r2SCAN+rVV10 gives orthorhombic Ac2N3Os (Immm) a heat of formation of -1.02 eV/atom.
DFT (r2SCAN) gives rhombohedral B3C17 (R-3) a modulus of rigidity of 349 GPa and an E-modulus of 787 GPa.